When In8GaBi2(010) [No. 71] (8.0 Å thick layer) is calculated with PBEsol (remark: doubtful), the density of electronic states g(E) within roughly 0.2 eV on either side of the Fermi level is 0.419 states/eV per atom.
When the (110) surface of Mg5In4Al [P4/mmm] (4.5 Å film) is calculated with PBEsol, the surface energy per unit area is 0.72 J/m2.
We ran r2SCAN+D3(BJ) on an ultrathin sheet of ZnBi2F12 [No. 2] (1 ML) and found that its IP is 10.90 eV.
When Ti4Mo [P21/m] is calculated with PBEsol, the atomic volume is 16.1 Å³/atom.
When Ta4CoIr3Ge4 [R3m] is calculated with r²SCAN, the calculated E_g is 0.00 eV.
We ran r²SCAN on NbMo5(010) [No. 12] (8.9 Å thick layer) (remark: doubtful) and found that its density of electronic states g(E) within roughly 0.2 eV on either side of the Fermi level is 0.705 states/eV per atom.
When CoCu3Ni [Cm] is calculated with PBEsol, the DOS spin polarization near E_F is -61.14 %, the G_H is 74.22 GPa, the Hill Young's modulus E_H is 197.0 GPa, the Γ-point frequency of the computational cell's topmost phonon branch is 266.6 cm^-1, the highest spin moment of any atom is 1.553 Bohr magnetons and the Voigt-Reuss-Hill Poisson ratio ν_VRH is 0.327.
We ran r²SCAN on the (110) surface of NpCl4 [I41/amd] (14.5 Å film) and found that its highest spin moment of any atom is 2.933 Bohr magnetons.